DFT results

HSE06 ΔSCF on r2SCAN geometries gives the Zr_Si–S_O complex in low quartz (silicon dioxide) (charge 0, atom: S with 1 Si at 2.05 Å and 1 Zr at 2.40 Å, part of the defect) (remark: such values missed their lab check, which had only other elements) a core-level S 2p binding-energy shift (relative to S on O's site at charge 0) of -0.63 eV.